First-principles data

| Formula | Case | Method | Remark | Quadrupole coupling C_Q of ¹⁷O [MHz] | Field-gradient asymmetry η |
|---|---|---|---|---|---|
| amorphous InGaZnO4 | O atom (bonded to 2 In and 1 Ga; 3.01 Å from the defect) at an O vacancy holding two H (charge 0; as two H on metals; the missing O was bonded to 3 In and 1 Zn; nearest metals In at 1.8 Å, Zn at 2.0 Å, In at 2.2 Å, In at 2.6 Å and Ga at 3.5 Å) | r²SCAN | such values missed their lab check; a learned potential made the glass; includes a lasting rearrangement of the glass | 5.91 | 0.29 |